Calculated properties

crystal; symmetry; functional; remark; result
Cu₂HgIn₂Se₅; No. 8; r2SCAN; without LO-TO splitting; maximum zone-center phonon frequency (no LO-TO splitting) 222 cm^-1
Ca₃BPO₃; No. 194; MACE-MPA-0+D3(BJ) (machine-learned potential); -; frequency of the lowest Γ-point optical mode (negative values denote imaginary frequencies) 72.85 cm^-1